RPA@r2SCAN predicts that rhombohedral Au₂InSn (R3̄m) (remark: doubtful: it includes the strain energy of another functional's geometry) has a structural energy difference relative to the Pmmn form of 79.66 meV per atom.
HSE06 predicts that orthorhombic Cu₂InSn (Amm2) (remark: doubtful: it includes the strain energy of another functional's geometry) has a structural energy difference relative to the Pmmn form of 15.31 meV per atom.